{"formula": "V2Sb", "sg": "I4/mmm", "xc": "r2SCAN-L", "mean atomic volume [Å³ per atom]": 15.8}